Relaxed structures from a DFT study of interstitial Zr at the 30° Shockley partial in Si (Fd-3m)

They can include metastable forms and reference structures, such as a clean host or a free molecule. Learned potentials proposed many of the starting structures, and made any amorphous part.

The defect in the dipole's cell (Si576Zr), relaxed in r2SCAN:
577
Lattice="20.5541 -18.8822 0.9265 19.5229 18.8822 -0.7957 0 0 15.3992" pbc="T T T"
Si 11.993 6.642 -0.261
Si 12.008 9.021 -0.293
Si 27.57 9.828 -0.27
Si 25.384 6.676 -0.185
Si 25.365 9.024 -0.189
Si 14.249 9.805 -0.184
Si 21.02 2.743 -0.055
Si 16.553 3.531 -0.088
Si 23.227 3.533 -0.085
Si 16.504 5.887 -0.149
Si 23.175 5.886 -0.132
Si 18.729 6.669 -0.124
Si 18.713 9.025 -0.134
Si 20.936 9.809 -0.134
Si 14.307 12.17 -0.117
Si 20.947 12.166 -0.101
Si 16.536 12.952 -0.087
Si 23.164 12.953 -0.132
Si 23.199 15.309 -0.065
Si 16.582 15.311 -0.02
Si 18.819 16.111 -0.01
Si 12.38 -0.409 0.137
Si 14.552 0.389 0.063
Si 12.422 -2.776 0.261
Si 28.077 -6.683 0.41
Si 10.29 -6.032 0.431
Si 10.285 -3.724 0.433
Si 8.051 -6.723 0.552
Si 30.321 -5.977 0.693
Si 5.882 -2.769 0.669
Si 30.363 -3.548 0.762
Si 5.954 -0.388 0.847
Si 3.789 0.413 0.94
Si 32.657 -2.729 0.961
Si 39.558 -0.403 1.07
Si 37.368 0.404 1.13
Si 4.065 2.767 1.161
Si 6.334 3.531 1.242
Si 32.822 -0.379 1.301
Si 6.378 5.895 1.319
Si 33.115 3.611 1.43
Si 33.134 5.949 1.474
Si 8.629 6.645 1.523
Si 30.905 2.878 1.64
Si 28.702 6.72 1.599
Si 28.69 9.058 1.625
Si 10.898 9.793 1.625
Si 9.187 -0.622 1.714
Si 10.952 2.696 1.68
Si 13.144 5.874 1.69
Si 26.507 5.899 1.725
Si 24.256 9.806 1.745
Si 24.351 2.747 1.837
Si 13.177 3.512 1.763
Si 26.549 3.546 1.767
Si 19.845 5.882 1.808
Si 15.375 6.661 1.765
Si 22.062 6.667 1.794
Si 15.371 9.021 1.751
Si 22.042 9.02 1.787
Si 17.601 9.808 1.792
Si 17.634 12.167 1.837
Si 24.258 12.153 1.774
Si 19.857 12.955 1.841
Si 28.826 -0.351 1.908
Si 24.478 0.393 1.916
Si 17.681 2.744 1.858
Si 19.897 3.528 1.859
Si 19.9 15.312 1.91
Si 22.122 16.111 1.886
Si 15.596 -0.399 2.037
Si 22.273 -0.398 1.961
Si 11.247 0.369 2.034
Si 17.801 0.392 1.995
Si 17.966 -16.109 2.096
Si 20.192 -15.315 2.077
Si 20.241 -12.959 2.148
Si 20.18 -3.534 2.099
Si 15.723 -2.753 2.12
Si 22.398 -2.75 2.096
Si 15.823 -12.155 2.2
Si 22.471 -12.176 2.165
Si 15.823 -9.806 2.225
Si 22.486 -9.816 2.192
Si 18.039 -9.024 2.187
Si 24.718 -9.038 2.241
Si 18.016 -6.671 2.173
Si 24.703 -6.676 2.216
Si 13.57 -5.904 2.237
Si 20.233 -5.888 2.16
Si 13.526 -3.551 2.187
Si 26.868 -3.534 2.194
Si 11.389 -9.062 2.343
Si 26.937 -5.895 2.301
Si 9.172 -2.881 2.325
Si 30.892 0.619 2.256
Si 29.207 -9.857 2.41
Si 11.376 -6.725 2.367
Si 29.058 -2.662 2.397
Si 6.946 -5.953 2.497
Si 6.964 -3.614 2.544
Si 31.501 -6.727 2.568
Si 33.733 -5.925 2.714
Si 7.258 0.368 2.696
Si 33.817 -3.566 2.794
Si 36.059 -2.777 2.851
Si 2.721 -0.402 2.86
Si 0.531 0.403 2.915
Si 36.296 -0.416 3.047
Si 34.132 0.389 3.137
Si 7.479 2.707 3.15
Si 34.202 2.77 3.306
Si 32.029 6.719 3.418
Si 9.75 3.431 3.538
Si 29.792 3.72 3.532
Si 9.757 5.821 3.482
Si 29.788 6.029 3.536
Si 11.999 6.625 3.598
Si 12.012 8.996 3.568
Si 27.584 9.814 3.579
Si 14.32 2.735 3.73
Si 27.65 2.779 3.697
Si 16.501 5.879 3.705
Si 23.184 5.886 3.714
Si 18.725 6.665 3.727
Si 25.393 6.682 3.656
Si 18.715 9.022 3.717
Si 25.37 9.031 3.657
Si 14.245 9.798 3.668
Si 20.937 9.809 3.717
Si 14.279 12.166 3.715
Si 23.178 12.955 3.719
Si 27.691 0.412 3.815
Si 21.026 2.745 3.79
Si 16.546 3.523 3.765
Si 23.233 3.533 3.759
Si 20.959 12.166 3.753
Si 16.516 12.95 3.763
Si 16.583 15.309 3.845
Si 23.223 15.313 3.782
Si 18.954 -0.395 3.909
Si 25.52 -0.395 3.891
Si 14.439 0.386 3.945
Si 21.157 0.392 3.882
Si 18.813 16.108 3.855
Si 21.278 -16.111 3.995
Si 16.885 -15.309 4.044
Si 23.52 -15.318 4.02
Si 16.846 -3.539 4.042
Si 19.052 -2.748 4.011
Si 12.226 -0.427 4.044
Si 16.918 -12.953 4.108
Si 23.577 -12.959 4.093
Si 19.138 -12.169 4.082
Si 19.145 -9.813 4.109
Si 21.368 -9.031 4.113
Si 14.692 -6.678 4.15
Si 21.346 -6.675 4.096
Si 16.901 -5.89 4.097
Si 23.571 -5.896 4.124
Si 23.511 -3.54 4.051
Si 12.415 -2.773 4.118
Si 25.728 -2.744 4.086
Si 25.82 -12.184 4.16
Si 12.51 -9.831 4.239
Si 25.845 -9.817 4.18
Si 14.714 -9.027 4.159
Si 28.087 -9.041 4.302
Si 28.098 -6.661 4.253
Si 10.247 -5.912 4.289
Si 10.226 -3.551 4.296
Si 30.36 -3.459 4.299
Si 8.049 -6.722 4.404
Si 30.34 -5.85 4.39
Si 5.924 -2.788 4.513
Si 6.135 -0.427 4.636
Si 32.647 -2.737 4.666
Si 3.928 0.396 4.745
Si 30.936 0.613 4.709
Si 32.988 -0.403 5.029
Si 39.499 -0.404 4.961
Si 37.306 0.4 5.027
Si 4.086 2.76 5.001
Si 6.349 3.523 5.076
Si 33.133 3.617 5.25
Si 6.388 5.891 5.159
Si 33.14 5.954 5.32
Si 30.932 2.867 5.362
Si 8.634 6.647 5.366
Si 10.881 9.837 5.445
Si 10.924 2.68 5.546
Si 13.136 5.857 5.55
Si 28.697 6.728 5.497
Si 28.689 9.063 5.499
Si 13.163 3.493 5.623
Si 26.533 3.566 5.614
Si 26.497 5.914 5.579
Si 15.369 6.653 5.616
Si 22.064 6.666 5.64
Si 15.368 9.014 5.599
Si 22.043 9.018 5.635
Si 17.599 9.802 5.642
Si 24.257 9.803 5.595
Si 24.257 12.15 5.631
Si 28.981 -0.352 5.669
Si 17.687 2.743 5.704
Si 24.34 2.753 5.693
Si 19.901 3.528 5.706
Si 19.849 5.882 5.655
Si 17.625 12.161 5.678
Si 19.853 12.953 5.685
Si 22.137 16.111 5.729
Si 15.632 -0.401 5.841
Si 22.24 -0.397 5.839
Si 17.827 0.392 5.815
Si 24.435 0.399 5.808
Si 19.914 15.31 5.755
Si 20.185 -15.314 5.934
Si 22.37 -2.75 5.949
Si 17.957 -16.112 5.954
Si 20.237 -12.957 6.001
Si 15.826 -12.152 6.046
Si 22.467 -12.17 6.017
Si 22.487 -9.811 6.042
Si 18.037 -9.023 6.039
Si 18.008 -6.671 6.026
Si 20.222 -5.889 6.012
Si 13.533 -3.554 6.035
Si 20.16 -3.535 5.95
Si 26.913 -3.509 6.039
Si 15.729 -2.754 5.961
Si 11.091 0.349 5.986
Si 15.822 -9.804 6.075
Si 24.721 -9.03 6.091
Si 24.711 -6.667 6.063
Si 13.577 -5.906 6.08
Si 26.947 -5.876 6.14
Si 29.153 -2.685 6.119
Si 11.389 -9.064 6.168
Si 11.38 -6.728 6.168
Si 29.206 -9.852 6.254
Si 9.146 -2.871 6.304
Si 31.45 -6.661 6.351
Si 6.942 -5.956 6.353
Si 6.947 -3.619 6.424
Si 33.698 -5.902 6.543
Si 33.741 -3.533 6.607
Si 36.003 -2.764 6.686
Si 2.783 -0.401 6.658
Si 0.591 0.403 6.724
Si 7.094 0.398 6.651
Si 36.156 -0.398 6.936
Si 9.143 -0.619 6.96
Si 33.947 0.422 7.042
Si 7.451 2.728 7.021
Si 34.16 2.786 7.161
Si 9.749 5.833 7.334
Si 32.03 6.723 7.265
Si 9.735 3.444 7.393
Si 29.849 3.553 7.365
Si 29.831 5.912 7.376
Si 11.987 6.651 7.438
Si 11.996 9.033 7.397
Si 27.57 9.829 7.43
Si 27.649 2.794 7.527
Si 25.381 6.682 7.511
Si 25.364 9.028 7.509
Si 14.239 9.806 7.506
Si 14.264 12.172 7.541
Si 27.825 0.455 7.586
Si 14.336 2.73 7.576
Si 21.017 2.744 7.644
Si 16.555 3.527 7.612
Si 23.224 3.536 7.613
Si 16.507 5.882 7.552
Si 23.174 5.888 7.567
Si 18.731 6.665 7.577
Si 18.716 9.021 7.567
Si 20.938 9.807 7.567
Si 20.949 12.164 7.601
Si 16.505 12.953 7.598
Si 23.167 12.952 7.57
Si 23.204 15.308 7.638
Si 25.622 -0.382 7.705
Si 21.114 0.391 7.746
Si 16.57 15.313 7.664
Si 18.811 16.109 7.687
Si 21.293 -16.111 7.838
Si 12.381 -0.411 7.838
Si 18.911 -0.397 7.772
Si 14.554 0.385 7.765
Si 16.862 -15.314 7.896
Si 23.533 -15.319 7.86
Si 23.583 -12.959 7.936
Si 19.132 -12.171 7.933
Si 21.345 -6.672 7.941
Si 16.834 -3.536 7.896
Si 23.505 -3.531 7.884
Si 19.039 -2.749 7.866
Si 25.722 -2.734 7.905
Si 16.909 -12.957 7.959
Si 25.826 -12.188 8.003
Si 19.144 -9.814 7.959
Si 25.845 -9.819 8.027
Si 14.708 -9.03 8.01
Si 21.367 -9.029 7.963
Si 14.682 -6.68 8.004
Si 16.892 -5.889 7.951
Si 23.566 -5.888 7.964
Si 12.424 -2.777 7.961
Si 12.494 -9.814 8.089
Si 28.084 -9.035 8.147
Si 28.085 -6.654 8.098
Si 10.292 -6.033 8.132
Si 10.287 -3.724 8.133
Si 30.332 -3.442 8.105
Si 30.321 -5.833 8.224
Si 8.053 -6.723 8.253
Si 5.885 -2.77 8.372
Si 32.601 -2.712 8.515
Si 5.955 -0.388 8.549
Si 3.791 0.414 8.641
Si 39.555 -0.404 8.768
Si 37.364 0.401 8.82
Si 4.067 2.769 8.861
Si 6.335 3.536 8.942
Si 32.82 -0.375 8.978
Si 6.379 5.901 9.017
Si 33.113 3.617 9.122
Si 33.133 5.954 9.172
Si 8.628 6.655 9.219
Si 30.904 2.879 9.336
Si 28.702 6.722 9.299
Si 28.691 9.06 9.326
Si 10.875 9.854 9.29
Si 9.188 -0.622 9.415
Si 10.952 2.695 9.379
Si 13.142 5.875 9.383
Si 26.502 5.911 9.422
Si 15.365 9.023 9.44
Si 24.258 9.804 9.447
Si 24.346 2.753 9.535
Si 13.177 3.513 9.461
Si 26.54 3.563 9.463
Si 19.847 5.882 9.509
Si 15.374 6.663 9.46
Si 22.063 6.667 9.495
Si 22.043 9.019 9.487
Si 17.596 9.807 9.487
Si 17.614 12.167 9.521
Si 24.26 12.152 9.476
Si 19.843 12.954 9.534
Si 28.8 -0.313 9.587
Si 24.468 0.4 9.616
Si 17.682 2.743 9.56
Si 19.898 3.528 9.561
Si 19.895 15.312 9.603
Si 22.119 16.11 9.584
Si 15.598 -0.401 9.738
Si 22.265 -0.396 9.66
Si 11.248 0.369 9.734
Si 17.802 0.391 9.697
Si 17.967 -16.112 9.792
Si 20.192 -15.316 9.776
Si 20.241 -12.959 9.847
Si 20.166 -3.534 9.797
Si 15.725 -2.754 9.823
Si 22.378 -2.749 9.793
Si 29.022 -2.645 9.843
Si 15.822 -12.153 9.899
Si 22.47 -12.174 9.864
Si 15.822 -9.805 9.924
Si 22.484 -9.816 9.89
Si 18.038 -9.023 9.887
Si 24.715 -9.033 9.936
Si 18.015 -6.671 9.873
Si 24.688 -6.672 9.905
Si 13.572 -5.904 9.938
Si 20.231 -5.888 9.861
Si 13.527 -3.551 9.888
Si 26.836 -3.525 9.867
Si 30.887 0.618 9.941
Si 11.39 -9.062 10.044
Si 26.911 -5.884 9.977
Si 9.174 -2.882 10.026
Si 29.203 -9.843 10.102
Si 11.378 -6.724 10.068
Si 31.447 -6.638 10.187
Si 6.948 -5.953 10.198
Si 6.967 -3.615 10.246
Si 33.702 -5.91 10.382
Si 33.755 -3.549 10.398
Si 7.26 0.369 10.396
Si 36.017 -2.767 10.515
Si 2.719 -0.402 10.559
Si 0.529 0.403 10.612
Si 36.286 -0.411 10.737
Si 34.126 0.405 10.817
Si 7.48 2.71 10.849
Si 34.202 2.781 10.997
Si 32.029 6.72 11.118
Si 9.75 3.436 11.235
Si 29.792 3.722 11.229
Si 9.755 5.828 11.177
Si 29.789 6.03 11.235
Si 12.006 9.023 11.224
Si 11.994 6.642 11.282
Si 27.585 9.813 11.28
Si 14.32 2.736 11.428
Si 27.643 2.795 11.386
Si 16.499 5.883 11.402
Si 23.184 5.886 11.416
Si 18.725 6.666 11.427
Si 25.394 6.681 11.361
Si 18.712 9.024 11.414
Si 25.371 9.03 11.36
Si 14.242 9.805 11.355
Si 20.935 9.809 11.415
Si 14.262 12.169 11.385
Si 20.951 12.167 11.446
Si 23.173 12.955 11.416
Si 27.677 0.439 11.5
Si 21.028 2.744 11.493
Si 16.546 3.526 11.465
Si 23.234 3.533 11.462
Si 16.501 12.949 11.45
Si 16.557 15.309 11.507
Si 23.221 15.312 11.48
Si 18.796 16.108 11.542
Si 18.956 -0.395 11.611
Si 25.515 -0.389 11.584
Si 14.44 0.386 11.645
Si 21.159 0.392 11.586
Si 21.278 -16.11 11.694
Si 16.886 -15.305 11.738
Si 23.521 -15.314 11.719
Si 16.848 -3.539 11.746
Si 23.5 -3.537 11.737
Si 30.248 -3.305 11.709
Si 19.054 -2.748 11.716
Si 12.227 -0.427 11.744
Si 16.92 -12.951 11.806
Si 23.58 -12.954 11.792
Si 19.139 -12.167 11.78
Si 19.146 -9.811 11.809
Si 21.369 -9.029 11.812
Si 21.349 -6.673 11.796
Si 16.903 -5.89 11.8
Si 23.573 -5.893 11.823
Si 12.417 -2.773 11.819
Si 25.709 -2.739 11.766
Si 25.823 -12.175 11.858
Si 12.511 -9.831 11.94
Si 25.848 -9.803 11.876
Si 14.715 -9.026 11.86
Si 14.694 -6.678 11.851
Si 28.07 -6.619 11.926
Si 28.088 -9.01 11.989
Si 10.248 -5.912 11.989
Si 30.262 -5.717 11.973
Si 10.228 -3.552 11.998
Si 8.05 -6.723 12.105
Si 5.923 -2.788 12.212
Si 32.585 -2.644 12.21
Si 6.134 -0.426 12.335
Si 3.927 0.395 12.443
Si 30.927 0.616 12.388
Si 32.988 -0.375 12.713
Si 39.493 -0.404 12.656
Si 37.301 0.405 12.718
Si 4.084 2.759 12.7
Si 6.347 3.523 12.774
Si 33.133 3.614 12.948
Si 6.384 5.891 12.857
Si 33.141 5.952 13.02
Si 30.932 2.864 13.058
Si 8.63 6.645 13.063
Si 10.875 9.773 13.136
Si 10.924 2.683 13.244
Si 13.133 5.867 13.239
Si 28.698 6.725 13.198
Si 28.69 9.061 13.2
Si 28.969 -0.35 13.324
Si 13.161 3.5 13.316
Si 26.539 3.557 13.32
Si 26.5 5.908 13.284
Si 15.366 6.66 13.312
Si 22.064 6.666 13.341
Si 15.363 9.024 13.294
Si 22.041 9.019 13.335
Si 17.596 9.805 13.338
Si 24.256 9.801 13.296
Si 24.254 12.149 13.328
Si 17.687 2.745 13.405
Si 24.344 2.75 13.395
Si 19.902 3.529 13.407
Si 19.848 5.883 13.355
Si 17.619 12.165 13.371
Si 19.848 12.954 13.38
Si 19.902 15.311 13.446
Si 22.129 16.112 13.424
Si 15.633 -0.4 13.542
Si 22.246 -0.399 13.541
Si 17.828 0.393 13.517
Si 24.442 0.396 13.512
Si 20.184 -15.313 13.632
Si 17.955 -16.108 13.65
Si 20.238 -12.956 13.699
Si 15.827 -12.152 13.746
Si 22.468 -12.168 13.717
Si 22.49 -9.808 13.741
Si 18.039 -9.023 13.739
Si 18.014 -6.671 13.728
Si 20.23 -5.889 13.714
Si 13.535 -3.554 13.736
Si 20.172 -3.535 13.655
Si 26.912 -3.504 13.69
Si 15.731 -2.753 13.663
Si 22.385 -2.751 13.653
Si 29.113 -2.66 13.682
Si 11.09 0.351 13.684
Si 15.824 -9.804 13.775
Si 24.724 -9.026 13.79
Si 24.723 -6.662 13.765
Si 13.577 -5.906 13.78
Si 26.959 -5.868 13.844
Si 29.18 -9.853 13.945
Si 11.39 -9.065 13.869
Si 11.381 -6.729 13.868
Zr 31.384 -4.221 14.006
Si 9.146 -2.87 14.003
Si 6.94 -5.956 14.052
Si 6.946 -3.619 14.123
Si 31.508 -6.771 14.172
Si 33.781 -5.955 14.28
Si 7.093 0.398 14.349
Si 33.837 -3.52 14.396
Si 36.056 -2.735 14.382
Si 2.78 -0.401 14.355
Si 0.587 0.402 14.421
Si 36.159 -0.374 14.64
Si 9.143 -0.618 14.658
Si 7.45 2.728 14.719
Si 33.938 0.414 14.751
Si 34.155 2.782 14.863
Si 9.749 5.833 15.033
Si 32.031 6.718 14.966
Si 9.735 3.445 15.092
Si 29.851 3.545 15.064
Si 29.832 5.907 15.077
Si 27.659 2.767 15.232
Si 27.849 0.419 15.284
Si 14.334 2.735 15.273
Si 25.637 -0.391 15.406
Si 21.118 0.389 15.447
Si 21.289 -16.113 15.537
Si 18.915 -0.397 15.472
Si 16.86 -15.318 15.597
Si 23.529 -15.322 15.559
Si 23.58 -12.964 15.636
Si 19.132 -12.172 15.633
Si 21.356 -6.671 15.644
Si 16.84 -3.536 15.598
Si 23.539 -3.531 15.588
Si 19.047 -2.75 15.568
Si 25.77 -2.742 15.603
Si 16.909 -12.959 15.659
Si 25.821 -12.197 15.704
Si 19.147 -9.814 15.659
Si 25.839 -9.83 15.726
Si 14.708 -9.031 15.71
Si 21.372 -9.029 15.663
Si 14.683 -6.681 15.704
Si 16.893 -5.89 15.651
Si 23.583 -5.888 15.67
Si 12.495 -9.817 15.79
Si 28.076 -9.055 15.853
